Computed values

compound, symmetry, system, method, remark, result
Ti3WSe5Te3, P3m1, -, rVV10, -, electronic density of states near the Fermi level (within about 0.4 eV) 0.562 states/eV per atom
CoFeB2, Pmn21, +3% equibiaxial strain in (001), DFT-PBE, -, electronic density of states near the Fermi level (within about 0.2 eV) 0.620 states/eV per atom; spin polarisation near the Fermi level -67.26 %; highest spin moment of any atom 1.215 Bohr magnetons
cubic InN, -, -, LAK, -, VRH shear modulus G 47.71 GPa; aggregate Young's modulus Y (VRH) 127.0 GPa; elastic constant C11 158.2 GPa; elastic constant C12 108.4 GPa; elastic constant C44 73.55 GPa
zinc-blende Si0.5Sn0.5, -, -, DFT-PBEsol, -, B_0 61 GPa
MnFePdPt, Pmm2, -, RPBE, not the ground state, net magnetization 1.95 Bohr magnetons per atom
ordered W0.25Mo0.75S2, P-6m2, "uniaxial [11-20] strain of +1.5%, laterally clamped", GFN1-xTB (tight binding), doubtful: it relaxed to a cell whose proportions differ from the given one's by over 8%, hole effective mass (harmonic mean over directions) 0.852 mₑ; energy difference ΔE with respect to the unstrained lattice 1.930 meV atom⁻¹; applied uniaxial stress (σ > 0 for tension) 2.313 GPa
ordered Cd0.2Hg0.8Se, I-4m2, -, r2SCANh, -, calculated smallest direct gap 0.160 eV
CsCl-type RuTi, -, -, PBEsol+SOC, -, electronic density of states near the Fermi level (within about 0.2 eV) 0.260 states/eV per atom; average Fermi velocity 6.874 10⁵ m/s